[r2SCAN] PbHg2O2(SO4) (P-1, triclinic): 3p orbital population per S atom (occupied states) = 1.2, occupied S 3p band centre relative to the VBM = -6.33 eV, 2p orbital population per O atom (occupied states) = 4.9, occupied O 2p band centre relative to the VBM = -2.91 eV